Simulation summary

## γ-CaSO4 (space group #181)
DFT (r2SCAN) results
mean phonon frequency (Ca): 205 cm-1
mean phonon frequency (S): 693 cm-1
mean phonon frequency (O): 508 cm-1

## rhombohedral SrTc2O8 (space group #148)
DFT (r2SCAN) results
mean phonon frequency (Sr): 120 cm-1
mean phonon frequency (Tc): 295 cm-1
mean phonon frequency (O): 435 cm-1

## cubic Re3As7 (space group #229)
DFT (r2SCAN) results
mean phonon frequency (Re): 142 cm-1
mean phonon frequency (As): 194 cm-1

## cubic ScPtBi (space group #216)
DFT (r2SCAN) results
mean phonon frequency (Sc): 205 cm-1
mean phonon frequency (Pt): 101 cm-1
mean phonon frequency (Bi): 106 cm-1

## SrLa2Ta2N6 (space group I4/mmm)
DFT (r2SCAN) results
mean phonon frequency (Sr): 139 cm-1
mean phonon frequency (La): 128 cm-1
mean phonon frequency (Ta): 174 cm-1
mean phonon frequency (N): 442 cm-1

## CaCo2Si2 (space group I4/mmm)
DFT (r2SCAN) results
mean phonon frequency (Ca): 205 cm-1
mean phonon frequency (Co): 235 cm-1
mean phonon frequency (Si): 331 cm-1

## Be2(AsO4)(OH)·2H2O (space group P21/c)
r2SCAN+rVV10 results
mean phonon frequency (Be): 679 cm-1
mean phonon frequency (H): 1673 cm-1
mean phonon frequency (As): 336 cm-1
mean phonon frequency (O): 480 cm-1

## monoclinic Mg2MnNb2O8 (space group #15)
r2SCAN+U results
mean phonon frequency (Mg): 330 cm-1
mean phonon frequency (Mn): 184 cm-1
mean phonon frequency (Nb): 256 cm-1
mean phonon frequency (O): 444 cm-1

## monoclinic Ag2Pt3O8 (space group #12)
DFT (r2SCAN) results
mean phonon frequency (Ag): 94 cm-1
mean phonon frequency (Pt): 195 cm-1
mean phonon frequency (O): 466 cm-1

## V5S6 (space group P-31c)
DFT (r2SCAN) results
mean phonon frequency (V): 207 cm-1
mean phonon frequency (S): 280 cm-1

## PrCo2Ge2 (space group I4/mmm)
DFT (r2SCAN) results
mean phonon frequency (Pr): 110 cm-1
mean phonon frequency (Co): 197 cm-1
mean phonon frequency (Ge): 185 cm-1

## triclinic AgRh(PO4)2 (space group #2)
DFT (r2SCAN) results
mean phonon frequency (Ag): 127 cm-1
mean phonon frequency (Rh): 270 cm-1
mean phonon frequency (P): 585 cm-1
mean phonon frequency (O): 499 cm-1

## Cd3Te2Se (space group Cc)
r2SCAN+rVV10 results
mean phonon frequency (Cd): 96 cm-1
mean phonon frequency (Te): 109 cm-1
mean phonon frequency (Se): 145 cm-1

## cubic HfRuTe (space group #216)
DFT (r2SCAN) results
mean phonon frequency (Hf): 131 cm-1
mean phonon frequency (Ru): 182 cm-1
mean phonon frequency (Te): 153 cm-1

## tetragonal Ba4Ga4SnSe12 (space group #114)
r2SCAN+rVV10 results
mean phonon frequency (Ba): 78 cm-1
mean phonon frequency (Ga): 180 cm-1
mean phonon frequency (Sn): 146 cm-1
mean phonon frequency (Se): 135 cm-1

## rhombohedral Fe2SiO4 (space group #148)
r2SCAN+U results
mean phonon frequency (Fe): 207 cm-1
mean phonon frequency (Si): 562 cm-1
mean phonon frequency (O): 475 cm-1

## triclinic Ca2WN3 (space group #2)
DFT (r2SCAN) results
mean phonon frequency (Ca): 199 cm-1
mean phonon frequency (W): 186 cm-1
mean phonon frequency (N): 471 cm-1

## orthorhombic Sr2FeScO5 (space group #36)
r2SCAN+U results
mean phonon frequency (Sr): 150 cm-1
mean phonon frequency (Fe): 268 cm-1
mean phonon frequency (Sc): 266 cm-1
mean phonon frequency (O): 387 cm-1

## trigonal Ca3SeS2 (space group #164)
DFT (r2SCAN) results
mean phonon frequency (Ca): 182 cm-1
mean phonon frequency (Se): 135 cm-1
mean phonon frequency (S): 210 cm-1

## Sr2SiSe4 (space group Ama2)
r2SCAN+rVV10 results
mean phonon frequency (Sr): 103 cm-1
mean phonon frequency (Si): 369 cm-1
mean phonon frequency (Se): 136 cm-1

## triclinic C5H6AgClN2O4 (space group #2)
r2SCAN+rVV10 results
mean phonon frequency (Ag): 89 cm-1
mean phonon frequency (C): 863 cm-1
mean phonon frequency (O): 464 cm-1
mean phonon frequency (N): 701 cm-1
mean phonon frequency (H): 1699 cm-1
mean phonon frequency (Cl): 634 cm-1

## Hf2TiNi2Pd2As4 (space group Pm)
DFT (r2SCAN) results
mean phonon frequency: 167 cm-1
Debye temperature of the mean phonon frequency: 321 K
widest phonon gap: 27 cm-1
zero point energy: 31.1 meV/atom
isochoric specific heat at 298 K: 0.250 J/(g K)

## K2AsH (space group Cmcm)
r2SCAN+rVV10 results
mean phonon frequency (K): 103 cm-1
mean phonon frequency (As): 93 cm-1
mean phonon frequency (H): 924 cm-1

## chalcopyrite CuInTe2
r2SCAN+rVV10 results
mean phonon frequency (Cu): 124 cm-1
mean phonon frequency (In): 116 cm-1
mean phonon frequency (Te): 115 cm-1